dried amorphous SiO2, with strained, exposed Si and 1.4 free OH per nm², MoO2Cl2 adsorbed on a full inhibitor layer of butanethiol (bound by BuSH → C4H9S* + H*; 0.7 per nm²), 1.45 nm² cell, gas at 10 Pa by transition-state theory on rev-vdW-DF2//r2SCAN+rVV10 (remark: not checked against measurements; one patch of a glass that a learned potential made; the slab has a lower form; with estimated vibrations) -> base-10 logarithm of the equilibrium fractional coverage of the intact adsorbate at 400 °C, without reactions -9.4
non-crystalline In–Ga–Zn oxide with [In]:[Ga]:[Zn] = 1:2:1, O atom (bonded to 2 Ga and 2 Zn; 3.35 Å from the defect) at an O vacancy holding one H (charge -1; as H on metal; the missing O was bonded to 3 Ga; nearest metals In at 1.6 Å, Zn at 1.7 Å, In at 2.6 Å, Ga at 2.7 Å and Zn at 3.9 Å) by DFT-r2SCAN (remark: such values missed their lab check; a learned potential made the glass; metals trap two of the electrons, and in HSE06 such forms are almost never as stable as charge +1; the sign means little, as η is near 1) -> C_Q(¹⁷O) -4.11 MHz, η<sub>Q</sub> 0.91
tetragonal P42/nmc ZrO<sub>2</sub> with Sr substituting 3.12% of the cation sites and charge-compensating vacancies on 1.56% of the O sites, clamped to the polar phase's (001) plane at -3% biaxial strain, in its own lowest orientation, one quasi-random Zr31SrO63 cell by DFT-r2SCAN (remark: not checked against measurements) -> shortest cell edge in the pseudocubic setting 4.925 Å, intermediate axis length of the pseudocubic unit cell 5.138 Å, longest pseudocubic lattice constant 5.278 Å
InGaZnO4 [P2/m], Ga on Zn's site next to Li on Zn's site, Ga and Zn ordered in rows, charge 0, atom: Ga with 5 O at 1.88 to 2.13 Å, part of the defect by DFT-r2SCAN -> Ga Bader charge q (ground state) 1.94 e, defect-induced change in the Bader charge on gallium 0.01 e
H<sub>2</sub>O<sub>2</sub> adsorbed on the β-Si<sub>3</sub>N<sub>4</sub>(0001) surface bearing 6.0 F and 6.0 NH groups per nm², coverage 0.67 per nm², intact by HSE06-D3//r2SCAN+rVV10 (remark: not checked against measurements) -> binding energy to the surface (negative if bound) -0.49 eV
bare Ru(0001), tetrakis(dimethylamido)hafnium adsorbed on a full inhibitor layer of pyridine (bound by pyridine → pyridine*; 2.5 per nm²), 1.57 nm² cell, gas at 10 Pa by transition-state theory on rev-vdW-DF2//r2SCAN+rVV10 (remark: not checked against measurements; with estimated vibrations) -> base-10 logarithm of the equilibrium fractional coverage of the intact adsorbate at 250 °C, without reactions -8.7
nitrided SiO<sub>2</sub> on the 4H-SiC{0001} faces, Si atom (bonded to 4 C at 1.88 to 1.94 Å; 2.1 Å from the defect's centre; 3.1 Å into the 4H-SiC from the interface at the Si face (0001) of 4H-SiC) at interstitial H (charge +1; 4.5 Å into the 4H-SiC from the interface at the Si face (0001) of 4H-SiC) in a stack by PBEsol ΔSCF on HSE06 geometries (remark: atoms' shifts narrowly missed their lab check; one small model of the interface; the frozen core made Si's shifts 12% too large in test molecules) -> ΔE<sub>B</sub>(Si 2p) relative to the same atom in the defect-free system 0.58 eV, contribution of initial-state effects to the silicon 2p XPS shift compared with the same atom without the defect 0.61 eV, final-state term of ΔE<sub>B</sub>(Si 2p) relative to the same atom in the defect-free model -0.03 eV
monoclinic HfO2 [P21/c], vacancy of O, on the O site with 4 Hf neighbours at a mean 2.20 Å, net spin 1 μB at charge -1 and 2 μB at charge -2 by HISS (remark: the spin is unsure; such values missed their lab check) -> lattice relaxation energy in charge state -1, starting from the relaxed structure of charge state -2 0.80 eV, HR factor, q = -1, starting at the q = -2 geometry 21, effective phonon energy ħΩ in charge state -1, along the -1/-2 configuration coordinate 29 meV, effective phonon energy ħΩ in charge state -2, along the -1/-2 configuration coordinate 28 meV
surface-fluorinated β-Ga<sub>2</sub>O<sub>3</sub>(010), 11.6 F nm⁻², ligand transfer F* + Al(C2H5)3 → C2H5* + AlF(C2H5)2, which hands C2H5 to a top Ga atom (originally bonded to 3 F and 2 O), 1.37 nm² cell by RPBE//r2SCAN+rVV10 (remark: r2SCAN+rVV10 missed its lab check on barriers; a ligand has nearly transferred in the adsorbed state; the saddle may be that of another motion; the surface is metastable, as it has a lower form) -> activation energy from the adsorbed state 0.15 eV
bare bixbyite Y2O3(111), reaction YCl3(py)* + 3 H* (on O) → Y vacancy holding 3 H + YCl3(py)(g) (py = pyridine) at a top Y atom (originally bonded to 5 O), 1.94 nm² cell by rev-vdW-DF2//r2SCAN+rVV10 (remark: not checked against measurements; a state may be metastable) -> energy change on desorption of the etch product 4.96 eV
an isolated pair of neutral Al and Zn atoms, lowest electronic state found, relative to the separate atoms by scalar-relativistic LDA (remark: not checked against measurements) -> E<sub>int</sub> at R = 1.8 Å 1.953 eV, E<sub>int</sub> at R = 2 Å 0.313 eV, E<sub>int</sub> at R = 2.2 Å -0.420 eV, E<sub>int</sub> at R = 2.4 Å -0.686 eV
dissociative electron attachment to gas-phase SiF<sub>4</sub>(NH<sub>3</sub>) giving SiF<sub>3</sub>(NH<sub>3</sub>)⁻ (a weakly bound complex of fragments) + F by B2GP-PLYP-D3(BJ)//ωB97X-D3(BJ) (remark: not checked against measurements) -> thermochemical onset at 0 K 4.64 eV
BP [F-43m], extrinsic stacking fault (ESF) on (111) by HSE06 on r2SCAN geometries (remark: not checked against measurements) -> planar fault energy 47.5 mJ/m²
hexagonal La2O3 [P-3m1], Ge on La's site next to a vacancy of O, in its lowest form at each charge by DFT-r2SCAN (remark: not checked against measurements) -> relaxation volume of the defect with charge -1, electron chemical potential at the VBM 5.2 Å3, relaxation volume for q = -1, E<sub>F</sub> at the CBM 4.9 Å3, slope of defect formation energy vs. (001) biaxial tensile strain, charge state -1, Fermi level at VBM -65 meV/%, strain derivative of the defect formation energy for uniaxial stress along [100] (tensile strain positive), charge state -1, E<sub>F</sub> at the VBM, minimum over defect orientations -23 meV/%, max. dE_f/dε over orientations (uniaxial stress ∥ [100], tensile ε > 0, q = -1, E<sub>F</sub> = E<sub>VBM</sub>) -6 meV/%
gas-phase ligand exchange between SiH(CH3)3 and AlCl3 to form SiHCl(CH3)2 and Al(CH3)Cl2 by ωB97M-V//ωB97X-D3(BJ) (remark: not checked against measurements) -> 298 K reaction enthalpy 29.4 kJ/mol, Gibbs free energy change for the reaction at 100 °C and 1 bar 19.4 kJ/mol, Gibbs free energy change for the reaction at 200 °C and 1 bar 17.0 kJ/mol, Gibbs free energy change for the reaction at 300 °C and 1 bar 14.6 kJ/mol, Gibbs free energy change for the reaction at 400 °C and 1 bar 12.3 kJ/mol
non-crystalline In–Ga–Zn oxide with [In]:[Ga]:[Zn] = 1:3:6, In atom (bonded to 5 O; 3.65 Å from the defect) at an O vacancy (charge 0; the missing O was bonded to 2 In, 1 Ga and 1 Zn; nearest metals Zn at 1.8 Å, In at 1.8 Å, Ga at 2.3 Å, In at 2.6 Å and Zn at 3.3 Å) by LAK on r2SCAN geometries (remark: such values missed their lab check, which had only other elements; a learned potential made the glass; it may ionize in a larger cell) -> ¹¹⁵In NQCC (C_Q) 218 MHz
dissociative ionization of gaseous CH3CHFCH3 by electron impact to give rearranged CH3CHFCH2⁺, neutral H and 2 outgoing electrons, parent molecule: 2-fluoropropane by CCSD(T)//ωB97X-D3(BJ) -> thermochemical onset at 0 K 11.30 eV
reaction SiFClI(g) + e⁻ → SiFCl⁺(g) + I⁻(g) + e⁻ by ωB97M-V//ωB97X-D3(BJ) (remark: not checked against measurements) -> thermochemical onset at 0 K 8.26 eV
gaseous OsMe, name: methylosmium by CCSD(T)//ωB97X-D3(BJ) (remark: not checked against measurements; a ground state's spin is unsure) -> electron affinity (adiabatic) 1.11 eV, E(neutral) − E(anion) at the anion's equilibrium geometry 1.15 eV
wurtzite GaN with germanium substituted on 12.5% of cation sites and a compensating cation-vacancy concentration of 4.17% of cation sites, stress-free, one quasi-random Ga40Ge6N48 cell by DFT-PBEsol (remark: the same calculation in r2SCAN+rVV10 missed its lab check) -> ε<sub>∞</sub>,⊥ 5.90, ion-clamped dielectric constant parallel to c 6.07
gaseous Zn(N(CH3)2)(C2H5), 10 Pa in 100 Pa of N2 by unimolecular rate theory on ωB97M(2)//PBE0-D3(BJ) (remark: the same calculation in ωB97M-V missed its lab check on main-group rates) -> log10 of the summed rate of all one-step unimolecular decomposition pathways in s⁻¹ at 100 °C -12.4, log10 of the summed rate of all one-step unimolecular decomposition pathways in s⁻¹ at 200 °C -7.1, log10 of the summed rate of all one-step unimolecular decomposition pathways in s⁻¹ at 300 °C -3.6, log10 of the summed rate of all one-step unimolecular decomposition pathways in s⁻¹ at 400 °C -1.1, temperature at which the overall one-step unimolecular dissociation rate reaches 0.01 s⁻¹ 360 °C
gas-phase dissociative ionization e⁻ + RuCp(SiH3)(CO) → RuCp(CO)⁺ + SiH3 + 2 e⁻ by ωB97M-V//ωB97X-D3(BJ) (remark: not checked against measurements) -> thermochemical onset at 0 K 9.86 eV
Si<sub>4</sub>O<sub>5</sub>N<sub>2</sub>/Si(001) stack, model's only Si atom bonded to two N and two Si in the Si in a stack by PBEsol on HSE06 geometries (remark: atoms' shifts narrowly missed their lab check; one small model of the interface; the frozen core made Si's shifts 12% too large in test molecules) -> initial-state Si 2p binding-energy shift (relative to the mean line inside the Si) 0.64 eV
Cl_O in amorphous In-Ga-Zn-O (In:Ga:Zn = 5:1:6), mean over sites, Fermi level at the conduction band minimum, against ½Cl2 and ½O2 by DFT-HSE06 (remark: a learned potential made the glass; not checked against measurements; some sites trap no further electrons) -> energy required to form the defect in charge state +1 1.34 eV
3C-CSi, nitrogen substituting for carbon adjacent to boron substituting for silicon, in its lowest form at each charge by DFT-HSE06 (remark: not checked against measurements) -> relaxation volume of the defect with charge 0 -7.1 Å3, dE_f/dε for biaxial strain in the (001) plane, tension positive, q = 0 137 meV/%, minimum ∂E<sub>form</sub>/∂ε over orientations, uniaxial tension along [110] with lateral relaxation, charge state 0 27 meV/%, dE_f/dε for uniaxial stress ∥ [110] (ε > 0 in tension, q = 0, max. over orientations) 119 meV/%
bromellite (BeO), silicon interstitial, with the pure elements as reservoirs by DFT-HSE06 (remark: a lower state may be missing; not checked against measurements) -> formation energy ΔE<sub>f</sub> with the Fermi level at the center of the bandgap 10.15 eV, thermodynamically stable charge state at E<sub>F</sub> = E<sub>VBM</sub> + E<sub>g</sub>/2 2 e, formation energy at the VBM for charge state +4 -6.97 eV, formation energy at the VBM for charge state +2 0.58 eV, formation energy at the VBM for charge state 0 12.80 eV, formation energy at the VBM for charge state -1 19.38 eV
Zr(NEtMe)4 adsorbed on bare Mo(110), coverage 0.65 per nm², intact by rev-vdW-DF2 -> closest bonding distance of adsorbate N to surface Mo 2.28 Å
non-crystalline In–Ga–Zn oxide with [In]:[Ga]:[Zn] = 1:3:2, O atom (bonded to 1 In, 1 Ga and 2 Zn at 1.87 to 2.54 Å), defect-free, quenched sample 4 by DFT-r2SCAN (remark: such values missed their lab check; a learned potential made the glass) -> C_Q(¹⁷O) -3.99 MHz, η<sub>Q</sub> 0.41
the aqueous cleavage of the Si-O bond of Si(OH)F2-OSi(OH)3 (a cluster model of SiO2) by OH⁻, 3 further explicit waters, etchant at 1 mol/L, associative path by ωB97M-V/C-PCM//B3LYP-D4 (remark: this method missed its lab check; the change with temperature is unreliable) -> log10(k<sub>Eyring</sub>/s⁻¹) per bond at 80 °C with 1 mol/L etchant 4.6
thermal ALD of MoSi2 on Si-terminated tetragonal MoSi2(112) from MoH2Cp2, then SiH3CH3, doses: 10 Pa for 2 s then 100 Pa for 10 s, with 5 s purges by a mean-field microkinetic model on optB88-vdW//rev-vdW-DF2 (worse than guessing on published processes) (remark: this model missed its lab check; growth from the precursor alone may be false; the model has no sink for the precursor's carbon, so any that stays limits growth; saturation is unsure, as dense layers rebuild the surface; no growth of MoSi2, with solid SiC favoured; that may be false, as this functional puts deposition too far uphill) -> net number of Mo atoms deposited per unit area per cycle at 100 °C 0.00 atoms/nm², net number of Si atoms deposited per unit area per cycle at 100 °C 0.00 atoms/nm², net number of Mo atoms deposited per unit area per cycle at 200 °C 0.00 atoms/nm², net number of Si atoms deposited per unit area per cycle at 200 °C 0.00 atoms/nm², net number of Mo atoms deposited per unit area per cycle at 400 °C 0.00 atoms/nm², net number of Si atoms deposited per unit area per cycle at 400 °C 0.00 atoms/nm²
InGaZnO4 (R3m) with Hf on 11.1% of the In sites (1.4×10²¹ cm⁻³), crystal with Ga and Zn in separate layers, periodic array of neutral dopants, at the undoped r2SCAN lattice, site symmetry m, no spin-orbit coupling by LAK on r2SCAN geometries (remark: the same calculation in HSE06 missed its lab check; another form is close in energy, and other methods may prefer it) -> calculated E<sub>g</sub>(doped) − E<sub>g</sub>(undoped), taken between host-like band edges 0.042 eV
5-atom Rh cluster on hydroxylated α-Al<sub>2</sub>O<sub>3</sub>(0001), with 15.3 bridging OH per nm², lowest form found, unreacted with the surface by DFT-PBEsol (remark: the same calculation in r2SCAN+rVV10 missed its lab check) -> energy per atom to break the cluster up completely into isolated adatoms on the surface 2.33 eV, reaction energy for cluster(N) → cluster(N−1) + isolated adatom, all adsorbed 3.61 eV, energy per metal atom referenced to the bulk phase of the metal 2.81 eV, binding energy per atom relative to free atoms (positive = bound) 3.87 eV, fragmentation energy into adsorbed clusters of 3 and 2 atoms 4.55 eV